With r²SCAN+rVV10, we obtain for the reaction Ni* + 2 HCl(g) + PMe3(g) → NiCl2(PMe3)(g) + H2(g) at the added Ni atom (originally bonded to 3 Ni) on Ni(111) with an adatom (1.30 nm² cell) (remark: not checked against measurements; a structure isn't fully relaxed; another spin state is close in energy) an energy change of the overall reaction per etched atom of -1.94 eV.
With HISS, we obtain for a defect pair of Ca at the Ga position and Cd at the Ga position in gallium nitride (net magnetization 1 μB (q = +1), 0 μB (q = 0)) (remark: the spin is unsure; may be a broken-symmetry spin state; such values missed their lab check) an Eem for electron capture at q = +1 (vertical, if radiative) of 3.17 eV and a vertical optical ionization energy, hole to the valence band, initial charge state +1 of 0.89 eV.
With RPBE//rev-vdW-DF2, we obtain for the reaction TiCpCl3* → TiCpCl2* + Cl* on Al-terminated Al3Ti(110) precovered with 7.1 CH3 per nm² (slab area 1.4 × 10⁻¹⁴ cm² per cell) (remark: the layer has a lower arrangement that the search missed; the saddle has no imaginary mode on a rigid slab; the program warned about an electronic state; the search may have missed a lower arrangement of the layer; the layer is metastable) an ETS − E(gas-phase reactant) of 1.76 eV.
Calculations on a hydroxyl's O at an O vacancy holding two H (charge +2) in non-crystalline In-Zn oxide of metal composition In:Zn = 1:3 with r²SCAN ΔSCF (remark: a learned potential made the glass) yield an O 1s binding energy shift scatter (1σ, 7 sites) of 0.32 eV.
Calculations on a W atom (in F5W; bonded to 5 F, and to N of the surface) of the adsorbed product of the step N-H* + WF6 → N-WF5* + HF on TiN(111), with a full layer of NH in the places of the next N (coverage 1.08 per nm²) with PBEsol ΔSCF on r²SCAN+rVV10 geometries (remark: not checked against measurements; an idealized termination; the product may have lower forms; less sure for a transition metal in a compound) yield an EB(W 4f7/2) + Φ(adsorbate-free surface) − EB(W 4f7/2 of W bonded to 6 F in gas-phase WF6) of -8.42 eV.
Calculations on wet-chemical Si-Si bond oxidation by aqueous peracetic acid in a Si(OH)3-Si(SiH3)3 cluster representing silicon (3 extra explicit H2O, [etchant] = 1 M, multistep oxidation pathway) with r²SCAN-D4/SMD//B3LYP-D4 (remark: this method missed its lab check; in ωB97M-V/SMD it lies below a neighboring minimum, so is no barrier from that side) yield a ΔG(separated reactants → TS2) at 25 °C (H transfer) of 36.8 kJ/mol.
Calculations on K at the Dy position in dysprosium oxide (#206) (8a site, 6-fold coordinated by O, average neighbour distance 2.28 Å, with elemental reservoirs) with rev-vdW-DF2 with HSE06 band edges (remark: the guest's 4f shell is frozen; not checked against measurements) yield a formation energy ΔEf with the Fermi level at the center of the bandgap of 6.40 eV and a favored charge state for the Fermi level at the gap center of -2 e.
With r²SCAN+rVV10//rev-vdW-DF2, we obtain for CHCCHCHCCH2C* + O* -> CCH2CCHCHCC* + OH* on Ir (100) (remark: the same calculation in rev-vdW-DF2 missed its lab check) an activation energy Ea (reference: reactants adsorbed separately) of 1.44 eV.
Calculations on Li on Al's site in Al8SbAs7 (F-43m) (an ordered alloy, on the 16e site with 4 As neighbours at a mean 2.48 Å, in the growth that favours it most, with chemical potentials relative to the elements of -1.02 eV for Li and -0.54 eV for Al) with r²SCAN with HSE06 band edges (remark: not checked against measurements) yield an E_form at the VBM (q = -2) of 3.46 eV and a formation energy ΔEf with the Fermi level at the center of the bandgap of 1.81 eV.
Calculations on the band of the antisymmetric C-H stretch of CH2 bonded to C and three Mo (one mode per cell) at the reacting site before the step Et* → CH2=CH2* + H* (earlier: Et is adsorbed alone) on clean Mo(110) surface (computational cell 1.1 nm² in area) with DFT (PBEsol) (remark: not checked against measurements) yield an IR intensity per cell with the field normal to the surface of 0.0 km/mol.
With TASK on r²SCAN geometries, we obtain for heavily doped InGaZnO4 (R3m) in which 1.4×10²¹ lutetium atoms per cm³ replace 11.1% of the gallium atoms (crystalline, Ga and Zn in distinct layers, ordered neutral dopants, lattice constants fixed at pristine r2SCAN values, SOC neglected) (remark: not checked against measurements) a doping-induced valence band edge shift (aligned at the host cores) of 0.011 eV, a spectral weight retained by the valence band edge of 98 %, an atom-projected weight of Lu at the valence band edge EV of 0.3 %, a ΔEC on doping (host-core aligned) of 0.119 eV, a Bloch spectral weight of the CB edge of 96 % and a Lu character at the bottom of the conduction band of 1.3 %.
With hybrid DFT (HSE06), we obtain for interstitial O near the a-HfO2/a-In2O3 interface (2.3 Å from interface 2 inside amorphous In2O3, coordinated by 1 In + 1 O in the +2 charge state and by 3 In in the -2 state, Fermi level at the a-In2O3 valence-band maximum, isolated O2 molecule as reference) (remark: one site in one model; the defect moves or rebonds away from this site; not converged with the cell's size; its depth differs with its charge; not checked against measurements) a defect formation energy in charge state -1 of 3.44 eV and a defect formation energy in charge state -2 of 5.16 eV.
Calculations on the sixth transition state in the aqueous cleavage of the Si-N bond of Si(NH2)F2-NHSiH3 (a cluster model of silicon nitride) by HF with H3PO4 (3 further explicit waters, etchant at 1 mol/L, its parts already together, associative path; at this point: Si-N breaks and H transfer) with ωB97M-V/SMD//B3LYP-D4 yield a bond order (Wiberg) of the Si–N linkage to the departing fragment of 0.05, an IAO charge on the central Si atom of 2.00 e and a q_IAO(leaving N) of -1.02 e.
Calculations on a Ga atom (bonded to 4 O; 2.97 Å from the defect) at interstitial H (charge -1; as H on metal; nearest metals In at 1.8 Å, Zn at 2.0 Å, In at 2.6 Å, Ga at 3.0 Å and Ga at 3.2 Å) in amorphous In-Ga-Zn oxide (In:Ga:Zn = 4:1:1) with LAK on r²SCAN geometries (remark: such values missed their lab check; a learned potential made the glass; usually not the lowest form at this charge) yield a ⁷¹Ga NMR quadrupolar coupling parameter C_Q of 13.8 MHz.
Calculations on the reaction HCl(g) → Cl(surface) + 1/2 H2(g) on restructured clean β-Si3N4(0001) after a surface chlorine uptake of 12.0 atoms nm⁻² (periodic surface cell, 1.50 nm² in area) with rev-vdW-DF2//r²SCAN+rVV10 (remark: not checked against measurements; a rebuilt layer, which a real surface needn't reach; its edge-sharing tetrahedra may be unusually reactive) yield a cumulative average reaction energy up to this coverage, starting from zero of -0.57 eV.
With DFT (r2SCAN), we obtain for one impact of a neutral 15 eV He atom on clean W(100) surface (incidence along the surface normal, lateral distance 1.21 Å to one W at the top and 1.58 Å to another W at the top, slab temperature 0 K) (remark: not checked against measurements; one trajectory, not a mean; too near zero to tell its sign) a post-impact energy of the relaxed slab and all species leaving it, kinetic energy excluded, with respect to the original slab and the isolated projectile of -0.11 eV.
Calculations on the reaction Cu(hfac)(cod)(g) + 21/4 N2O(g) → Cu(s) + cod(g) + 5/4 CF4(g) + 7/2 CO2(g) + 1/4 CO(g) + 21/4 N2(g) + HF(g) (cod: 1,5-cyclooctadiene, hfac: hexafluoroacetylacetonate) with ωB97M-V with measured sublimation enthalpies (remark: this method missed its lab check) yield a reaction enthalpy ΔH at T = 298 K of -17.29 eV.
With r²SCAN+rVV10, we obtain for the reaction N-AlH2(NEtMe2)* + NH3 → N-AlH(NH2)(NEtMe2)* + H2 (co-reactant's ligand exchange; following N-H* + AlH3(NEtMe2) → N-AlH2(NEtMe2)* + H2; the grafted Al is bonded to one N and two NH2 of the surface) on (10-10) surface of AlN with one NH2 group on each outermost aluminum atom and one hydrogen atom on each outermost nitrogen atom (simulation box cross-sectional area: 0.93 nm2) (remark: a ligand had already left the adsorbed group, unlike in the equation; the reference surface relaxed to a lower form; the starting fragment isn't quite the equation's) a change in slab dipole per cell along the outward normal from before to after the step, once any volatile product has left of 0.10 e Å.
Calculations on InSb (F-43m) with Si on 3.12% of the Sb sites (4.5×10²⁰ cm⁻³) (periodic array of neutral dopants, at the undoped r2SCAN+rVV10 lattice, no spin-orbit coupling) with DFT (r2SCAN) (remark: not checked against measurements) yield a VBM position above EF in the charged, jellium-compensated undoped cell with the same hole count of 0.199 eV.
With r²SCAN+rVV10, we obtain for 4H-SiC(11-20), clean before adsorbing 3.7 H nm⁻² (periodic surface cell, 1.07 nm² in area) a ⟨q_Bader⟩, added H, CN_C = 1 of 0.04 e and a mean H-C bond length for added H bonded to 1 C of 1.098 Å.
Calculations on an O atom (bonded to 3 In and 1 Ga; to 2 In and 1 Ga without the defect; 3.42 Å from the defect) at an O vacancy holding one H (charge -1; as H on metal; the missing O was bonded to 3 In and 1 Ga; nearest metals In at 1.9 Å, Ga at 2.1 Å, In at 2.1 Å, In at 2.6 Å and In at 3.3 Å) in amorphous In-Ga oxide (In:Ga = 2:1) with LAK on r²SCAN geometries (remark: such values missed their lab check; a learned potential made the glass; the structure isn't a minimum in HSE06; it may ionize in a larger cell; metals trap two of the electrons, and in HSE06 such forms are almost never as stable as charge +1) yield a C_Q (e²qQ/h) of ¹⁷O of 2.78 MHz.
With RPBE, we obtain for Al diffusion along the coincidence interface of Cu(001) with TiN(001) (commensurate 13:9 interface supercell, rotated 33.7°, TiN strained 1.5%/1.5%) (remark: the same calculation in r2SCAN missed its lab check; an idealized interface) a Q ∥ [110] (incl. any defect formation) of 1.17 eV, a Q ∥ [-110] (incl. any defect formation) of 1.17 eV, a minimum activation energy over directions, referenced to bulk diffusion of -0.47 eV and a minimum Qgb plus segregation energy, relative to lattice diffusion of -0.63 eV.
Calculations on MoS2 (P63/mmc) (2H polytype, in tension along [10-10], other stresses relaxed) with r²SCAN+rVV10 (remark: this method missed its lab check) yield an ideal strength in tension (first peak of the true stress vs. strain curve) of 26.0 GPa and an ideal strength to Young's modulus ratio of 0.121.
Calculations on the reaction ZrCp2Cl2* → ZrCp2Cl* + Cl* on Si-terminated ZrSi2(021) (axes c < a < b) with rev-vdW-DF2 (remark: this method puts whole depositions too far uphill) yield a reaction energy with each species adsorbed separately of -0.37 eV.
Calculations on Y,W co-doped antipolar orthorhombic Pbca Hf0.5Zr0.5O2 with 12.5% Y and 6.25% W on the cation sites (fully relaxed, single Hf13Zr13Y4W2O64 SQS) with r²SCAN+rVV10 (remark: not checked against measurements) yield a theoretical band gap (counting any defect levels) of 2.78 eV.
Calculations on C on O's site next to Ga on Zr's site in monoclinic ZrO2 (P21/c) (charge +1, on the O site with 3 Zr at 2.05 to 2.16 Å, atom: Ga with 1 C at 1.89 Å and 4 O at 1.93 to 2.04 Å, part of the defect) with DFT (r2SCAN) yield a net Bader charge on Ga in the ground state of 1.72 e.
With RPBE on r²SCAN geometries, we obtain for In diffusion by exchange with a vacancy in RuTi (#221) (substitutional on the Ru site, paired with a Ru vacancy, chemical potentials limited by the elemental phases or spontaneous vacancy formation, competing compounds neglected) (remark: the same calculation in r2SCAN missed its lab check; a structure wasn't relaxed in its final electronic state; an upper bound; diffusion in real samples may be far faster) a Ru-rich activation energy for diffusion via equilibrium vacancies of 6.28 eV and a Ti-rich activation energy for diffusion via equilibrium vacancies of 4.79 eV.
Calculations on an O atom (neighbours Ga at 2.08 Å (which has 6 O), In at 2.12 Å (6 O), Ga at 2.19 Å (5 O), In at 2.28 Å (6 O); 3.9 Å from the defect) at interstitial H (charge -1; as H on metal; nearest metals Ga at 1.7 Å, Ga at 1.9 Å, Ga at 2.8 Å, Ga at 2.9 Å and In at 3.3 Å) in amorphous phase of In-Ga-Zn-O with 3:2:1 cation stoichiometry with HSE06 ΔSCF on r²SCAN geometries (remark: not checked against measurements; a learned potential made the glass; usually not the lowest form at this charge; without the cell's charged background, about 0.2 eV higher per unit of positive charge) yield an O 1s BE shift vs. mean O BE of the defect-free film of -0.71 eV.
Calculations on initially bare tetragonal SrTiO3(001), SrO-ended, after replacing 9.9 O per nm² by S (periodic surface cell, 1.21 nm² in area) with rev-vdW-DF2//r²SCAN+rVV10 (remark: the slab may be too thin; this coverage is unstable against its neighbours, or a lower structure was missed) yield a vacuum potential energy step change from the unmodified surface, relative to the deep-slab potential of 3.04 eV.
Calculations on bromine-exchanged hydroxylated α-Al2O3(0001) (15.3 bridging OH nm⁻², 10.2 nm⁻² of them replaced by Br) (periodic surface cell, 1.37 nm² in area) with r²SCAN+rVV10 (remark: a rebuilt layer, which a real surface needn't reach) yield a mean Bader charge on the unmodified surface, lifted Al bonded to 3 added Br of 2.60 e and a mean Bader charge after the modification, lifted surface Al bonded to 3 Br of the added atoms of 2.44 e.
With PBEsol ΔSCF on r²SCAN geometries, we obtain for a defect pair of a Hf monovacancy and H in an interstitial position in hafnon (hafnium silicate) (charge -1, atom: O with 1 O at 1.49 Å, 1 Si at 1.71 Å and 1 Hf at 2.36 Å, 2.3 Å from the defect) (remark: such values missed their lab check; less sure, as charge may have moved towards the hole) an O 1s core-level binding energy shift from the defect-free crystal of 1.88 eV.
Calculations on the reaction SiH3CH3* → CH3* + SiH3* on Si-terminated PtSi(011) (axes b < a < c) precovered with 17.7 Pt per nm² (slab area 1.58 × 10⁻¹⁴ cm² per cell) with harmonic transition-state theory on RPBE//rev-vdW-DF2 (remark: a bond is so stretched that an adsorbate may be little more than its pieces; only an estimate, as no saddle converged) yield a log10 of the reverse rate constant in s⁻¹ at 300 °C, per site at unit coverages of -5.6.